Computed values

Calculations on B on Si's site next to a vacancy of O in HfSiO4 (I41/amd) (charge 0, spin 1/2, about Cs symmetry, nucleus: Hf with 7 O at 2.10 to 2.26 Å, with the most spin) with HSE06 (remark: hardly checked against measurements for such a metal; the orbital term is left out, and may be large; the isotropic part lacks core polarization) yield a hafnium-177 hyperfine interaction tensor eigenvalue closest to zero of 153 MHz, a ¹⁷⁷Hf principal hyperfine coupling constant (middle by magnitude) of 165 MHz and a largest-magnitude principal value of the ¹⁷⁷Hf hyperfine tensor of 201 MHz. With HSE06-D3(BJ) on r²SCAN+rVV10 geometries, we obtain for one F atom on free-standing graphene with a six-atom hole (one ring) whose 6 rim atoms are replaced by N (at the transition state for passing through) a net magnetic moment of 1 μ_B. Calculations on the reaction Ru(C6H6)* → Ru* + C6H6* on Al/Ru-terminated RuAl(110) with RPBE//rev-vdW-DF2 yield an activation energy (E_a) relative to the adsorbed reactant state of 1.65 eV. Calculations on monolayer WSe2 on a polar monolayer of α-In2Se3-type Ga2Se3 (2×2 on √3×√3 cells, rotated by 30°, the polar layer strained to fit, the polar layer's dipole away from WSe2, which lies on its sixfold side) with optB86b-vdW (remark: not checked against measurements) yield an electric potential of the vacuum above relative to the vacuum below of -0.986 V. With LAK on r²SCAN geometries, we obtain for a Ga atom (bonded to 5 O at 1.88 to 1.99 Å) in a-InGaZnO (In:Ga:Zn = 4:1:1) (quenched sample no. 5, free of defects) (remark: such values missed their lab check; a learned potential made the glass) a ⁷¹Ga quadrupolar coupling constant C_Q of 22.0 MHz. Calculations on one impact of a neutral 5 eV Cl atom on rearranged amorphous Si3N4 with NH2 and NH groups (normal incidence, aimed 0.1 Å from the highest Si atom, on a line passing 0.60 Å from H 0.7 Å above the top and 0.66 Å from N at the top, slab at 0 K, depth measured below the host's highest atom, negative above it) with r²SCAN molecular dynamics (remark: the total energy wasn't well conserved; one trajectory, not a mean; a learned potential made the glass) yield a rise in potential energy 99.2 fs into the simulation of 2.90 eV, a rise in potential energy 115.4 fs into the simulation of 2.73 eV, a rise in potential energy 156.1 fs into the simulation of 1.00 eV, a rise in potential energy 196.1 fs into the simulation of 1.52 eV, a rise in potential energy 236.7 fs into the simulation of 0.97 eV and a rise in potential energy 277.3 fs into the simulation of 1.36 eV. With HSE06, we obtain for an O vacancy with added N near the interface of SiO2 on GaN(1-100) (0.7 Å into the amorphous SiO2 from interface 1) (remark: one site in one model) a net spin polarization N↑ − N↓ in charge state -1 of 0.00 μ_B, a nearest-neighbor distance of the N atom, to Si, charge state -1 of 1.687 Å and an IAO atomic charge of N for the defect in charge state -1 of -1.10 e. With r²SCAN on r²SCAN+rVV10 geometries, we obtain for reacted SiH2(NEt2)2 (split into C8H21N2Si (on W) and H (on W)) on adsorbate-free W(110) (at a coverage of 0.67/nm²) (remark: other products may be lower) a WF after adsorption of 3.69 eV.